Simulation summary

gaseous TaCl4(OH) (name: tetrachloro(hydroxo)tantalum) was studied in CCSD(T)//ωB97X-D3(BJ) (remark: not checked against measurements), where its vertical IP equals 11.25 eV, its adiabatic ionization energy equals 10.08 eV, its VEA equals 2.01 eV, its adiabatic electron affinity Eea equals 2.34 eV and its negative-ion vertical detachment energy equals 2.62 eV. gaseous Ge(hmds)2 (name: bis(bis(trimethylsilyl)amido)germanium) was studied in ωB97M-V//ωB97X-D3(BJ) (remark: not checked against measurements), where its vertical IP equals 7.79 eV, its adiabatic ionization energy equals 7.16 eV, its VEA equals 0.18 eV, its adiabatic electron affinity Eea equals 0.82 eV and its negative-ion vertical detachment energy equals 1.31 eV.